{"formula": "MnFe6Pt", "sg": "P4/mmm, No. 123", "xc": "GGA-PBE", "calculated band-gap energy [eV]": 0.00}